optB88-vdW//rev-vdW-DF2 predicts that NH* on Ir(100) (slab area 1.19 × 10⁻¹⁴ cm² per cell) (remark: the surface itself rearranges; at best metastable in rev-vdW-DF2; a forced packing, past saturation) has a mean formation energy per adsorbate (14.3 per nm², against NH3(g) and H2(g)) of 0.60 eV.

rev-vdW-DF2 gives an adlayer of atomic Al on Al/Cu-terminated θ-CuAl2(101) (slab area 1.41 × 10⁻¹⁴ cm² per cell) (remark: not checked against measurements; lies above a mixture of thinner and denser layers in rev-vdW-DF2) a mean formation energy per adsorbate (6.4 per nm², against Al(s)) of -0.03 eV, a mean formation energy per adsorbate (8.5 per nm², against Al(s)) of -0.03 eV and a mean formation energy per adsorbate (10.7 per nm², against Al(s)) of -0.06 eV.

r²SCAN+rVV10//rev-vdW-DF2 predicts that an adlayer of MeCp on Al-terminated D023-ZrAl3(110) (slab area 1.47 × 10⁻¹⁴ cm² per cell) (remark: not checked against measurements; lies above a mixture of thinner and denser layers in rev-vdW-DF2) has a mean formation energy per adsorbate (3.4 per nm², against CH4(g) and H2(g)) of 6.50 eV.

rev-vdW-DF2 gives an adlayer of Cp on Mo/Si-terminated tetragonal MoSi2(110) (slab area 1.61 × 10⁻¹⁴ cm² per cell) (remark: not checked against measurements) a mean formation energy per adsorbate (4.3 per nm², against CH4(g) and H2(g)) of 5.50 eV.

optB88-vdW//rev-vdW-DF2 gives an adlayer of acac on Al/Cu-terminated η2-CuAl(001) (axes b < c < a) (1.23 nm² cell, acac: acetylacetonate) (remark: not checked against measurements; the surface itself rearranges; at best metastable in rev-vdW-DF2; the program warned about an electronic state; may be far too high, as forms that rebuild the surface were set aside) a mean formation energy per adsorbate (4.9 per nm², against CH4(g), H2O(g) and H2(g)) of 4.04 eV.

RPBE//rev-vdW-DF2 gives an adlayer of TiCp on Si/Ti-terminated Ti5Si3(0001) (1.44 nm² cell) (remark: not checked against measurements; at best metastable in rev-vdW-DF2) a mean formation energy per adsorbate (4.9 per nm², against Ti(s), CH4(g) and H2(g)) of 6.29 eV.

rev-vdW-DF2 predicts that an adlayer of OH on Al-terminated NiAl(100) (1.0 nm² cell) (remark: not checked against measurements; the surface itself rearranges; at best metastable in rev-vdW-DF2) has a mean formation energy per adsorbate (18.1 per nm², against H2O(g) and H2(g)) of -1.23 eV.